Calculated properties

DFT-PBEsol run on Ni3Sn-type Ni3In, -1.6% uniaxial strain along [1-100] (remark: without LO-TO splitting) finished: highest zone-center phonon = 271 cm-1
PET-MAD-S 1.6 (machine-learned potential) run on TiOs2Si in Fm-3m (remark: without LO-TO splitting) finished: highest zone-center phonon = 307 cm-1
DFT (r2SCAN) run on strontium bismuth gallium oxide SrBi2Ga2O7 in R32, on the lattice of SrBi2Al2O7 (remark: without LO-TO splitting) finished: highest zone-center phonon = 852 cm-1
rVV10 run on tin ditelluride in P-3m1 (remark: without LO-TO splitting) finished: highest zone-center phonon = 129 cm-1